Formula & Symmetry & Theory & Remark & Formation energy [eV per atom] \\
\hline
SnWS2Se2 & Cm & r2SCAN & doubtful: it includes the strain energy of another functional's geometry & -0.40 \\
AuAgCd2 & Pmm2 & PBEsol & - & -0.14 \\
HfSi$_3$C$_2$Ge$_2$ & P3m1 & MACE-MPA-0 (machine-learned potential) & - & 0.03 \\
orthorhombic Hf₂TiRuN₄ (hafnium titanium ruthenium nitride) & Pmmm & LDA & - & -1.79 \\